Calculated properties

Calculations on the reaction Co(CO)4* → Co(CO)3* + CO* on Co/Si-terminated CoSi(100) precovered with 5.1 CH3 per nm² (1.17 nm² cell) with harmonic transition-state theory on RPBE//rev-vdW-DF2 (remark: a pose with a barely broken bond is lower; an adsorbed state may be short-lived; it may split as it lands; the barrier may be too low, as DFT didn't follow the whole path; no saddle was found on the path; may be too fast, as any rise to the separated fragments isn't counted) yield a log10 of the forward rate constant in s⁻¹ at 200 °C of 11.0, a log10 of the forward rate constant in s⁻¹ at 300 °C of 11.3 and a log10 of the forward rate constant in s⁻¹ at 400 °C of 11.6.